First-principles data

[r²SCAN] cubic aluminium (Fm3̄m, no. 225), P–vacancy complex, equilibrium vacancies, 1 bar PH₃ + 1 bar H₂, compound formation excluded (remark: not checked against measurements): base-10 logarithm of the solid solubility of phosphorus at 100 °C in atoms per matrix atom = -5.9, base-10 logarithm of the solid solubility of phosphorus at 400 °C in atoms per matrix atom = -2.1
[PBE0-D3(BJ)//ωB97X-D3(BJ)] reactant complex of the gas-phase abstraction Ru(dmbd)(CO)3 + F → Ru(CH3C(CH2)C(CH2)CH2)(CO)3 + HF, doublet; dmbd: 2,3-dimethylbutadiene (remark: not checked against measurements): enthalpy relative to the separated reactants at 298 K = -179.3 kJ/mol
[r²SCAN] amorphous In-Ga-Zn oxide (In:Ga:Zn = 2:1:2), In atom (bonded to 5 O; 3.76 Å from the defect) at an O vacancy (charge 0; the missing O was bonded to 1 In, 1 Ga and 1 Zn; nearest metals Ga at 1.6 Å, In at 1.6 Å, Zn at 2.0 Å, In at 3.3 Å and Zn at 3.4 Å) (remark: such values missed their lab check, which had only other elements; a learned potential made the glass): ¹¹⁵In NMR quadrupolar coupling parameter C_Q = -157 MHz, quadrupolar asymmetry parameter ηQ = 0.28
[ωB97X-D3(BJ)] transition state of the gas-phase abstraction Rh(MeCp)(chd) + Cl → Rh(cyclo[C(CH2)CHCHCHCH])(chd) + HCl, doublet path; chd: 1,3-cyclohexadiene: magnitude of the imaginary vibrational frequency = 214 cm^-1, Hirshfeld group charge Q of the atoms originating from the first reactant = 0.34 e, spin density summed over the first reactant's atoms = 0.73
[HSE06 ΔSCF on r²SCAN geometries] amorphous In-Zn-O with In:Zn = 1:3, Zn atom (neighbours O at 1.93, 1.99 and 1.99 Å; H at 1.66 Å; nearest metal Zn at 2.82 Å; 1.66 Å from the defect) at an O vacancy holding one H (charge -1; as H on metal; the missing O was bonded to 1 In and 3 Zn; nearest metals In at 1.5 Å, Zn at 1.8 Å, Zn at 1.9 Å, Zn at 2.2 Å and In at 3.3 Å) (remark: not checked against measurements; a learned potential made the glass; it may ionize in a larger cell; metals trap two of the electrons, and in HSE06 such forms are almost never as stable as charge +1; without the cell's charged background, about 0.2 eV higher per unit of positive charge): XPS chemical shift ΔEb of the Zn 2p level relative to its mean in the defect-free film = 0.07 eV
[HISS] interstitial C near the interface of nitrided SiO2 on the polar faces of 4H-SiC, 0.6 Å into the amorphous SiO2 from interface 2, the C face, (000-1), of 4H-SiC against nitrided SiO2, bonded to 1 N + 1 O + 1 Si at charge +2, bonded to 1 N + 1 O + 2 Si at charge -2 (remark: one site in one model; includes a wider rearrangement of the stack; its depth differs with its charge; the same calculation in HSE06 missed its lab check): disproportionation energy U_eff for 2 D^q → D^(q+1) + D^(q−1), q = +1 = -0.50 eV, disproportionation energy U_eff for 2 D^q → D^(q+1) + D^(q−1), q = 0 = 3.49 eV
[DD-PBE0 on HSE06 geometries] alpha-quartz germanium oxide, fluorine-for-oxygen substitution complexed with an aluminum-for-germanium substitution, q = +1, S = 1/2, approximately C1 symmetry (remark: HSE06, which gave the structure, may spread the hole too far): N↑ − N↓ summed over all Al atoms = -0.01 electrons, N↑ − N↓ summed over all F atoms = 0.00 electrons, N↑ − N↓ summed over all Ge atoms = -0.01 electrons, N↑ − N↓ summed over all O atoms = 1.02 electrons
[r²SCAN] cubic cobalt monosilicide (P2₁3, no. 198), freestanding 3.07-nm-thick (100)-oriented thin film, 56 atomic layers, both surfaces Co/Si-terminated and cleaved 1.32 Å above the next Co/Si layer (remark: this method missed its lab check on elements' work functions; magnetic here, unlike the bulk, perhaps spuriously): workfunction ϕ = 4.79 eV
[LDA on r²SCAN+rVV10 geometries] ferroelectric orthorhombic (Pca2_1) Hf₀.₅Zr₀.₅O₂(111) sandwiched between short-circuited Rh(111) electrodes, 6 cation planes thick, ordered alloy, fcc Rh strained to fit the film, abrupt single-domain model, polarization counted from cubic fluorite, with 1/2 O added and 1/2 H added for each outermost cation at its top interface, at the bottom electrode (remark: the same calculation in r2SCAN+rVV10 missed its lab check; includes any change in the interface's bonding): change in electron Schottky barrier height on polarization reversal (P away from minus toward the electrode) = -0.06 eV
[LDA on PBEsol geometries] cubic titanium mononitride (Fm3̄m, no. 225), random distribution of Cu on the Ti sublattice, 12.0 defects per 100 lattice sites, i.e. 24% of the Ti sublattice: electronic density of states at the Fermi energy, N(EF) = 0.27 states/(eV atom)
[rev-vdW-DF2] CH₃CNH/Pt(111): q_Bader(ads) = 0.05 e, adsorbate-induced work function change, one adsorbate per 1.29 nm² = -0.96 eV, highest-frequency harmonic mode of the adsorbate = 3375 cm^-1
[HSE] α-aluminum trifluoride (R3̄c, no. 167), oxygen interstitial (remark: a lower state may be missing; the guest may have taken a host atom's site; a charge may not be stable; the host's gap may be too narrow; this method missed its lab check): (1-/2-) double acceptor level above the valence band = 6.34 eV, (1-/2-) double acceptor level below the conduction band = 4.21 eV
[r²SCAN on HSE06 geometries] monoclinic HfO2 (P21/c), Ba on Hf's site next to Ti on Hf's site, charge -1, spin 1/2, about C1 symmetry, nucleus: Hf with 7 O at 1.98 to 2.31 Å, 2.23 Å from the atom with the most spin (remark: this charge is never the stable one): local spin population from Voronoi analysis = -0.012 electrons
[rev-vdW-DF2] O/Ru(0001) at θ = 1/4 ML, hcp hollow sites, (2×2), band of the skeletal bend at CH bonded to two C and Ru (mixed with the antisymmetric Ru-C stretch of CH bonded to two C and Ru; 4 modes per cell) at the reacting site after the step RuCp2 → Ru(C5H5)* + C5H5*, lateral cell size 1.0 nm² (remark: not checked against measurements; another conformer than in r2SCAN+rVV10; the product may have lower forms): IR intensity per cell from the dynamic dipole normal to the surface = 0.1 km/mol
[TASK on r²SCAN geometries] bulk ZnSe (F-43m) in which 1.56% of the zinc sites are occupied by aluminum (impurity density 3.4×10²⁰ cm⁻³), neutral dopants on a regular lattice, r2SCAN cell of the dopant-free crystal, SOC off (remark: not checked against measurements): Fermi level position above the conduction band edge of the undoped host in the rigid-band approximation (RBA) at the same electron count = 0.766 eV, density of states at the Fermi energy for a rigid-band model of the pristine host with equal electron density = 9.4e+20 per eV per cm³
[vdW-DF2] RuO₄/CoSi₂(111), clean surface, Si-Co-Si trilayer termination, molecular adsorption, coverage 0.91 nm⁻² (remark: may include a relaxation of the slab itself; partly dissociated, with a bond stretched by over 18%; at best metastable, as a reacted form is lower in r2SCAN+rVV10; a bond of the surface opens): shortest bond from adsorbate O to surface Si = 1.62 angstrom
[ωB97X-D3(BJ)] the reactant complex of the gas-phase ligand exchange MoCp2Cl2 + AlH3 → MoHCpCl2 + AlH2Cp, singlet: entropy with respect to the infinitely separated reactants (298 K, 1 bar) = -158.6 J/(mol K), internuclear distance R(Cl–Al) of the additional bond between the two reactant fragments = 2.34 angstrom, MBO(Cl–Al) for the additional bond between reactants 1 and 2 = 0.57, Hirshfeld group charge Q of the atoms originating from the first reactant = 0.36 e
[PW6B95-D3(BJ)//ωB97X-D3(BJ)] gas-phase protolysis Ni(CH2CHCH2)Cp + H2O2 → Ni(OOH)Cp + CH3CHCH2 (remark: the same calculation in ωB97M-V missed its lab check on activation energies): 298 K activation enthalpy for the triplet channel measured from the separated-reactant asymptote = 62.6 kJ/mol
[r²SCAN+rVV10] Ge(111) with a chemisorbed hydrogen overlayer, gain peak (mostly the symmetric As-H stretch of AsH2 bonded to Ge) in the infrared difference spectrum (after less before, reacting groups only, field normal to the surface, 20 cm-1 line width) of the step AsH3(g) + H* → AsH2* + H2(g) (at a surface Ge atom), lateral cell size 1.2 nm² (remark: not checked against measurements; the product may have lower forms): height-matched single-line IR intensity gained per simulation cell = 2.2 km/mol
[rev-vdW-DF2 with HSE06 band edges] cubic InAl₃As₄ (P4̄3m, no. 215), platinum interstitial, ordered alloy, chemical potentials referenced to the elemental phases (remark: a lower state may be missing; not checked against measurements): midgap formation energy = 1.43 eV, preferred defect charge q with the electron chemical potential at mid-gap = 0.00 e
[LAK on r²SCAN geometries] amorphous Ga-Zn-O with Ga:Zn = 5:1, O atom (bonded to 3 Ga; 4.00 Å from the defect) at interstitial H (charge -1; as a hydroxyl; nearest metals Zn at 2.3 Å, Ga at 2.3 Å, Ga at 2.4 Å, Ga at 2.7 Å and Ga at 3.0 Å) (remark: such values missed their lab check; a learned potential made the glass; metals trap two of the electrons; includes a lasting rearrangement of the glass): ¹⁷O quadrupole coupling constant (C_Q) = 5.26 MHz
[r²SCAN+rVV10] clean InN(0001)-(2×2) with In adatoms, reaction NH3(g) → NH2* + H* (dissociative adsorption; NH2 goes to the In rest atom and H to the In adatom) at an adatom and the nearest rest atom (bare In and bare In), 1.30 nm² slab cell: net Bader charge of the reacting N atom at the saddle point = -1.19 e, net Bader charge of the reacting H atom at the saddle point = -0.15 e
[PBEsol on HSE06 geometries] wurtzite AlN (P63mc), Sb on N's site, charge +1, spin 1/2, about C3v symmetry, nucleus: Al with 3 N at 1.86 to 1.87 Å and 1 Sb at 2.39 Å, 2.39 Å from the atom with the most spin, mean of 3 alike (remark: the isotropic part lacks core polarization): isotropic hyperfine parameter a for ²⁷Al = -4.61 MHz, ²⁷Al anisotropic hyperfine constant b (A∥ = a + 2b) = 1.89 MHz
[transition-state theory on ωB97M-V//r²SCAN+rVV10] α-cristobalite SiO2(101) with 4.9 single silanols per nm², reaction O-SbCl2* + H2S → O-SbCl(SH)* + HCl (co-reactant's ligand exchange; following O-H* + SbCl3 → O-SbCl2* + HCl; the grafted Sb is bonded to one O of the surface), 1.63 nm² cell (remark: r2SCAN+rVV10 missed its lab check on barriers; a higher saddle may lie on the way): log10 k (s⁻¹) for barrier crossing from the adsorbed state, 300 °C = 3.3, log10 k (s⁻¹) for barrier crossing from the adsorbed state, 400 °C = 4.4